Simulation summary

Cd3HgS3Se (P3m1)
functional: PET-OMat-S+D3(BJ) (machine-learned potential)
ΔE_f: -0.53 eV atom⁻¹

L21 NbRu2Al
functional: SCAN
density of states within about 0.4 eV of the Fermi energy: 0.055 states/eV per atom

InSe, tin-on-indium substitution in a sheet, 1/24 substitution
functional: DFT-r2SCAN
remark: doubtful
cell spin magnetic moment: 0.500 Bohr magnetons
highest spin magnetic moment among all atomic sites: 0.065 Bohr magnetons

HfSnO4 (Cmmm), (010) slab, slab thickness = 13.8 Å
functional: DFT-PBE
E_vac − E_VBM: 7.31 eV

NbSSe (P6_3mc)
functional: MS2
computed electronic band gap: 0.00 eV

In3AlGa2S6, ultrathin sheet
functional: DFT-PBEsol
remark: doubtful
E_vac − E_VBM: 6.64 eV

In3Ga9TeSe2S9 (P31m)
functional: r²SCAN+rVV10
remark: doubtful: it includes the strain energy of another functional's geometry
ΔE_f: -0.72 eV atom⁻¹

VNbO4 (I41md), neutral Nb-on-V antisite, 36-atom cell
functional: DFT-r2SCAN
density of states within about 0.4 eV of the Fermi energy: 0.255 states/eV per atom
near-E_F spin polarization: 81.38 %
cell spin magnetic moment: 12 Bohr magnetons
highest spin magnetic moment among all atomic sites: 1.700 Bohr magnetons

ordered Si0.75Ge0.25O2 (C2)
functional: DFT-PBE
direction-averaged hole mass m_h (harmonic mean): 2.414 m0
enthalpy of mixing ΔH_mix from the P41212 end members SiO2 and GeO2: 7.026 meV atom⁻¹

Sn3Ge3N8 (Pm)
functional: DFT-PBEsol
bulk modulus K: 120 GPa

cubic CdSe (F-43m), (110) slab, slab thickness = 4.3 Å
functional: PBE+D4
E_vac − E_CBM: 3.85 eV
experiment: CdSe (P63mc): electron affinity 4.95 eV (approximate value)

zinc-blende ZnS (F-43m), gallium-on-zinc substitution, 1/16 substitution
functional: PBE+D3(BJ)
cell spin magnetic moment: 0.926 Bohr magnetons
highest spin magnetic moment among all atomic sites: 0.401 Bohr magnetons

ZnInAlS4 (R3m), (11-20) slab, slab thickness = 5.9 Å
functional: DFT-HSE06
remark: doubtful: the cells may differ in a second way, such as a distortion that only some of them made, so their differences needn't come from the stated change
computed electronic band gap: 2.33 eV

HfZrN (Pmn21), C substituting for N, 25% C
functional: DFT-PBE
density of states within about 0.4 eV of the Fermi energy: 0.492 states/eV per atom

BaPbSn2S4 (C2/m)
functional: DFT-PBEsol
remark: without LO-TO splitting
maximum zone-center phonon frequency (no LO-TO splitting): 229 1/cm

TiAl2GaO6 (R3)
functional: MACE-MPA-0 (machine-learned potential)
modulus of rigidity (Hill average): 91.36 GPa
Young's modulus E in the Hill approximation: 237.9 GPa
single-crystal elastic constant C11: 357.2 GPa
single-crystal elastic constant C12: 167.0 GPa
single-crystal elastic constant C13: 117.6 GPa
single-crystal elastic constant C33: 302.5 GPa

CoAu3Cu2Sn6 (P-3m1)
functional: PET-OMat-S (machine-learned potential)
modulus of rigidity (Hill average): 22.99 GPa
Young's modulus E in the Hill approximation: 62.87 GPa
single-crystal elastic constant C11: 99.33 GPa
single-crystal elastic constant C12: 70.09 GPa
single-crystal elastic constant C13: 61.16 GPa
single-crystal elastic constant C33: 127.8 GPa

As2S3, neutral S vacancy (site 1 of 6) in a sheet, 20-atom cell
functional: vdW-DF-cx
E_vac − E_VBM: 5.56 eV

SiC2O6 (C222)
functional: DFT-PBEsol
remark: doubtful: the cell and its end members may not have kept one structure
enthalpy of mixing ΔH_mix from the P6222 end members SiO2 and CO2: -1.160 meV atom⁻¹

Cd2SSe (P3m1), neutral S-on-Se antisite, 36-atom cell, from the pure elements
functional: PET-OMAD-S (machine-learned potential)
E_f: -0.16 eV

K3Ba (Fm-3m)
functional: DFT-PBEsol
average volume per atom: 67.9 Å³ per atom

Bi2Te2Se (P2/m)
functional: RPBE+D3
average volume per atom: 33.6 Å³ per atom

VFe2Al (Fm-3m), (110) surface, 8.0 Å film
functional: RPBE
remark: doubtful
workfunction: 4.39 eV

Co2NiFe (P4/mmm)
functional: DFT (LDA)
density of states within about 0.4 eV of the Fermi energy: 0.950 states/eV per atom
near-E_F spin polarization: -62.14 %
highest spin magnetic moment among all atomic sites: 2.795 Bohr magnetons